Computed values

Ti15ReS32 in Cm, (001) facet | r²SCAN | surface energy: 0.42 J/m²
AgHf4N3 in R-3m | r²SCAN | magnetic moment: 0.00 μB per atom
Nb6Pd7Al16 in Fm-3m | r²SCAN+rVV10 | volume: 15.3 Å³ per atom
ThPt2 in I4/mmm | r²SCAN+rVV10 | formation energy: -1.30 eV per atom
L10 CuAu in P4/mmm, (100) facet | r²SCAN | surface energy: 1.29 J/m²
Pd5AuTe in P4/mmm, (001) facet | r²SCAN | surface energy: 0.95 J/m²
La3Pt4In7 in C2/m | r²SCAN | formation energy: -0.88 eV per atom
Ag2BeSiTe4 in I-4, (102) facet | r²SCAN+rVV10 | surface energy: 0.49 J/m²